{"formula": "BiSbTe3", "sg": "P2/m, #10", "case": "Bi-site Li, ordered compound, μ_i set to the pure elements", "xc": "rev-vdW-DF2 with HSE06 band edges", "remark": "an unsure finite-size correction; not checked against measurements", "energy of defect formation with the Fermi level at the gap centre [eV]": -0.95, "lowest-formation-energy charge state at midgap [e]": -2}
{"formula": "orthorhombic perovskite lead(II) zirconate", "sg": "Pbam, #55", "case": "interstitial Na, each chemical potential set to the energy per atom of the pure element", "xc": "HSE06", "remark": "a lower state may be missing; not checked against measurements", "energy of defect formation with the Fermi level at the gap centre [eV]": 0.18, "lowest-formation-energy charge state at midgap [e]": 1, "formation energy in the +1 charge state with the Fermi level at the valence band maximum [eV]": -1.78}